1. conversion of WCl5(g) + 5 SiH(CH3)3(g) into elemental W(s) + 5 SiCl(CH3)3(g) + 5/2 H2(g): ωB97M(2) with measured sublimation enthalpies (remark: the same calculation in ωB97M-V missed its lab check) reaction enthalpy at 298 K -4.94 eV
2. reaction Co(Me-amd)2(g) + 4 H2O2(g) → Co(s) + 4 CO2(g) + 4 HCN(g) + 11 H2(g), Me-amd: N,N'-dimethylacetamidinate: ωB97M-V with measured sublimation enthalpies (remark: this method missed its lab check) reaction enthalpy at 298 K -5.96 eV
3. reaction MoCp2Cl2(g) + 2/3 BH3(g) → Mo(s) + 2 CpH(g) + 2/3 BCl3(g): CCSD(T) with measured sublimation enthalpies reaction enthalpy at 298 K -0.72 eV
4. reaction Cu(hfac)(cod)(g) + 1/2 chd(g) → Cu(s) + Hhfac(g) + cod(g) + 1/2 C6H6(g), Hhfac: hexafluoroacetylacetone (enol), chd: 1,3-cyclohexadiene, cod: 1,5-cyclooctadiene, hfac: hexafluoroacetylacetonate: ωB97M-V with measured sublimation enthalpies (remark: this method missed its lab check) reaction enthalpy at 298 K -0.07 eV
5. net deposition reaction 5Ti(C6H6)2(g) + 3Si2H6(g) = Ti5Si3(s) + 10C6H6(g) + 3H2(g) + 3SiH4(g): ωB97M-V with measured sublimation enthalpies and rev-vdW-DF2's formation energy of the solid (remark: this method missed its lab check) reaction enthalpy at 298 K -11.36 eV
6. reaction Ta((CH3)3CN)(N(CH3)2)3(g) + 2 SiH2Cl2(g) → TaSi2(s) + CH3C(CH2)CH3(g) + 2 CH3NCH2(g) + 2 HCN(g) + 7/2 H2(g) + 4 HCl(g): ωB97M-V with measured sublimation enthalpies and rev-vdW-DF2's formation energy of the solid (remark: this method missed its lab check) reaction enthalpy at 298 K 8.27 eV
7. the reaction Co(iPr-amd)2(g) + 2 SiCl4(g) + H2(g) → CoSi2(s) + 6 C2H4(g) + 4 HCN(g) + 8 HCl(g), iPr-amd: N,N'-diisopropylacetamidinate: ωB97M(2) with measured sublimation enthalpies and rev-vdW-DF2's formation energy of the solid (remark: the same calculation in ωB97M-V missed its lab check) reaction enthalpy at 298 K 15.02 eV
8. reaction TiBr4(g) + 3 SiH3N(CH3)2(g) → TiSi(s) + 3 HN(CH3)2(g) + 2 SiBr2(g) + 3 H2(g): ωB97M(2) with measured sublimation enthalpies and rev-vdW-DF2's formation energy of the solid (remark: the same calculation in ωB97M-V missed its lab check) reaction enthalpy at 298 K 3.58 eV
9. reaction Ni(Me-amd)2(g) + 15/2 O2(g) → Ni(s) + 4 CO2(g) + 4 HCN(g) + 7 H2O(g), Me-amd: N,N'-dimethylacetamidinate: ωB97M-V with measured sublimation enthalpies (remark: this method missed its lab check) reaction enthalpy at 298 K -28.96 eV
10. reaction ScBr3(g) + 5/2 SiH2Cl2(g) → ScSi(cr) + 3/2 SiBr2(g) + 5 HCl(g): ωB97M-V with measured sublimation enthalpies and rev-vdW-DF2's formation energy of the solid (remark: this method missed its lab check) reaction enthalpy at 298 K 6.06 eV